Simulation summary

At the PBEsol + Boltzmann transport with a constant mean free path level, Hf3Ge2 [P4/mbm] (r2SCAN structure) (remark: the same calculation in r2SCAN missed its lab check; a component's sign depends on the scattering that is assumed) shows an ordinary Hall coefficient for B ∥ a and ωcτ ≪ 1 at 295 K (RH < 0 for electrons) of 1.98 ×10⁻¹⁰ m³/C, an ordinary Hall coefficient R0 in the low-field limit (T = 295 K, H ∥ c, negative for electrons) of 2.26 ×10⁻¹⁰ m³/C and an orientationally averaged weak-field ordinary Hall coefficient at 295 K of 2.08 ×10⁻¹⁰ m³/C.
According to PBEsol + Boltzmann transport with a constant relaxation time, InNi₃N [Pm3̄m] (at the r2SCAN equilibrium geometry) (remark: the same calculation in r2SCAN missed its lab check on Hall coefficients for a constant mean free path) has a weak-field ordinary Hall coefficient at 295 K of 7.74 ×10⁻¹⁰ m³/C.